PBEsol gives Pd6Si (P4/mmm) a volume per atom of 14.8 Å3/atom.
PET-OMat-S (machine-learned potential) gives CoFe6Si7 (P4/mmm, No. 123) an arithmetic mean of the Voigt and Reuss shear moduli of 109.1 GPa, a polycrystalline Young's modulus (Hill) of 282.6 GPa, a C11 of 377.6 GPa, a C12 of 150.3 GPa, a C13 of 165.5 GPa and a C33 of 353.0 GPa.
r2SCAN predicts that SnPbSeTe (I-4m2) has a calculated band gap of 0.00 eV.
r2SCAN gives Ruddlesden-Popper O4SnSr2 (I4/mmm, No. 139) (pressurized to 1.5 GPa) a volume per atom of 14.8 Å3/atom.
LDA gives AgPdSn (P4/nmm, No. 129) an average DOS within approximately ±0.2 eV of the Fermi level of 0.431 states/eV per atom.
r²SCAN+D4 gives AlAu6Ba2Tl5 (Pm, No. 6) an average DOS within approximately ±0.4 eV of the Fermi level of 0.364 states/eV per atom.
PET-MAD-S 1.6 (machine-learned potential) gives ordered Al0.8Ga0.2P (I-4, No. 82) an E_form of -0.69 eV/atom.
r2SCAN gives Mo3Sb (Pm-3n, No. 223) (+1% (001) biaxial strain) a ρ of 10.15 g/cm3, a mean nearest-neighbour distance of 2.626 Å, a shortest center-to-vertex distance in the Sb coordination polyhedron of 2.840 Å, a longest Sb–neighbour distance in the first coordination sphere of 2.875 Å and a strain component in the direction normal to (001) of -0.680 %.
r2SCAN gives Ru2TaTi (Pmma, No. 51) (+1% (010) biaxial strain) a longest Ta–neighbour distance in the first coordination sphere of 3.243 Å and a strain component in the direction normal to (010) of -0.789 %.
PET-OMAD-S+D3(BJ) (machine-learned potential) predicts that SiBiSe3 (R-3) has an arithmetic mean of the Voigt and Reuss shear moduli of 18.78 GPa, a polycrystalline Young's modulus (Hill) of 48.66 GPa, a C11 of 89.79 GPa, a C12 of 40.63 GPa, a C13 of 26.03 GPa and a C33 of 37.02 GPa.
r2SCAN predicts that MnNb2Zr (P4/mmm, No. 123) (+1.5% axial strain in the [110] direction) has a cell length a of 3.091 Å, a length of lattice vector c of 7.274 Å, a ρ of 7.935 g/cm3, a mean nearest-neighbour distance of 2.727 Å, a shortest center-to-vertex distance in the Nb coordination polyhedron of 2.621 Å and a longest Nb–neighbour distance in the first coordination sphere of 3.091 Å.
PBEsol predicts that Ca2InPt2 (C2/c, No. 15) (+1.5% (100) biaxial strain) has a volume per atom of 22.4 Å3/atom.
r2SCAN predicts that CrRh3 (Pm-3m, No. 221) (+2.4% axial strain in the [111] direction) has a net magnetic moment μ of 0.44 μB per atom.
MACE-MPA-0 (machine-learned potential) predicts that AsSSc2 (R-3m, No. 166) has a C44 of 77.26 GPa, a Poisson's ratio (Voigt–Reuss–Hill average) of 0.208, an aggregate compressional wave velocity VP of 6.247 km s⁻¹, a polycrystalline transverse sound velocity of 3.792 km s⁻¹ and a θD^el of 466.1 K.
PBEsol predicts that InPt2Y2 (P4/mbm, No. 127) (+3% biaxial (001) strain at constant perpendicular cell length) (remark: doubtful) has an average DOS within approximately ±0.2 eV of the Fermi level of 0.514 states/eV per atom.
r2SCAN gives ordered ZnS0.25Se0.75 (Pmn21, No. 31) an E_form of -0.87 eV/atom.